First-principles data

| Crystal | Case | Functional | Remark | O 1s binding energy (referenced to the vacuum level of the adsorbate-free surface, calibrated to one measured line) [eV] | O 1s BE shift from the substrate signal [eV] |
|---|---|---|---|---|---|
| a-SiO$_2$ with CH$_3$ bonded to surface Si at 4.1 groups/nm² | surface O atom (bonded to 2 Si, and to Hf of the adsorbate; 1.5 Å below the adsorbate-free surface's top heavy atom; one of 2 alike) beside intact adsorbed HfI4, coverage 0.69 × 10¹⁴ cm⁻² | PBEsol ΔSCF on r2SCAN+rVV10 geometries | its lab check passed, but had no case like this; one small patch, and a learned potential made the glass; at best metastable, as a reacted form is lower | 537.73 | 0.43 |
| surface-hydroxylated m-HfO$_2$(-111) (2.3 OH_t and 2.3 OH_br per nm²) | surface O atom (bonded to Hf, and to Hf of the adsorbate; accepting an H bond from O; level with the adsorbate-free surface's top heavy atom) beside the adsorbed product of the step O-Hf(NMe2)3* + H2O → O-Hf(NMe2)2(OH)* + HNMe2 (earlier: Hf(NMe2)4 binds at O-H and loses NMe2 as HNMe2), coverage 0.76 × 10¹⁴ cm⁻² | HSE06 ΔSCF on r2SCAN+rVV10 geometries | its lab check passed, but had no case like this; the product may have lower forms | 534.94 | -0.25 |
| amorphous Al$_2$O$_3$ with 7.2 OH groups/nm² | surface O atom (bonded to H and Al, and to B of the adsorbate; 0.6 Å below the adsorbate-free surface's top heavy atom) beside intact adsorbed BMe3, coverage 0.90 × 10¹⁴ cm⁻² | HSE06 ΔSCF on r2SCAN+rVV10 geometries | its lab check passed, but had no case like this; one small patch, and a learned potential made the glass; the surface is metastable, as it has a lower form | 537.32 | 1.33 |